With r2SCAN+rVV10, we obtain for C<sub>22</sub>H<sub>36</sub>CuN<sub>6</sub>O<sub>12</sub> (space group No. 2) a magnetic moment of 0.01 μB per atom.
Calculations on K6FeF12 (space group R-3) with r2SCAN+U yield a closest Fe–F contact distance of 1.96 Å, a F–F nearest-neighbor distance of 1.97 Å and a closest K–F contact distance of 2.61 Å.